Computed values

Within hybrid DFT (HSE06), SnMg2GeO6 [C2/m] is found to have a calculated bandgap of 4.19 eV.